| Formula | System | Functional | Remark | avg. effective CN of In | Average In–ligand distance in the first coordination shell [Å] | Mean net atomic charge of In from Bader analysis [e] | Average change in bond vectors far from the dopants [Å] |
|---|---|---|---|---|---|---|---|
| free-standing α-Al2O3(0001) slab (corundum, R-3c) with 7 cation layers | indexed with a 4.8 × 4.8 × 13.0 Å unit cell, 2×2 lateral cell, unpassivated faces, 1 In at Al sites per 78 Å² cell, dopants in the innermost layers | r²SCAN+rVV10 | not checked against measurements | 5.7 | 2.072 | 1.97 | 0.01 |